crystal & symmetry & system & method & remark & result \\
\hline
InSc & P4/mmm & - & r²SCAN & - & density of states within about 0.2 eV of the Fermi level 0.862 states/eV per atom; Drude plasma energy (mean over directions) 3.845 eV; Drude plasma energy (in the basal plane) 3.750 eV; Drude plasma energy (along c) 4.028 eV; resistivity times mean free path, ρλ (mean over directions) 15.47 10⁻¹⁶ Ω m²; resistivity times mean free path, ρλ (in the basal plane) 16.43 10⁻¹⁶ Ω m² \\
Cd$_{4}$GaLa$_{2}$SnZn$_{2}$ & C222, no. 21 & - & HSE06 & - & density of states within about 0.2 eV of the Fermi level 0.297 states/eV per atom \\
InNb & P2$_{1}$/m, no. 11 & - & LDA & - & density of states within about 0.2 eV of the Fermi level 0.449 states/eV per atom; mean Fermi velocity 3.746 10⁵ m/s \\
FeMn$_{5}$ & Cmmm, no. 65 & - & OFR2 & doubtful & density of states within about 0.2 eV of the Fermi level 0.937 states/eV per atom; spin polarisation near the Fermi level -6.92 %; largest spin moment on one atom 2.225 μB \\
MgYPdAg & F-43m & - & LAK & - & density of states within about 0.2 eV of the Fermi level 0.649 states/eV per atom; mean Fermi velocity 6.028 10⁵ m/s \\
MoSi$_{4}$TaTi$_{2}$ & Pmm2, no. 25 & - & GGA-PBEsol & - & density of states within about 0.2 eV of the Fermi level 0.492 states/eV per atom; shear modulus (Hill average) 53.87 GPa; Young's modulus (Hill average) 146.3 GPa; Poisson's ratio (Hill average) 0.358; longitudinal speed of sound in a polycrystal 5.992 km/s; transverse speed of sound in a polycrystal 2.815 km/s \\
Sr4PtPd & C2/m & on the lattice of Ba4PtPd & r²SCAN & - & density of states within about 0.2 eV of the Fermi level 0.428 states/eV per atom \\
Lu2FeZnO6 & R-3 & - & LDA & - & density of states within about 0.2 eV of the Fermi level 0.550 states/eV per atom; spin polarisation near the Fermi level -100 %; largest spin moment on one atom 1.668 μB \\